First-principles data

monoclinic Ti$_{2}$Nb$_{4}$C$_{3}$P$_{3}$ (No. 15)
functional: DFT (r2SCAN)
atomic volume: 13 Å^3/atom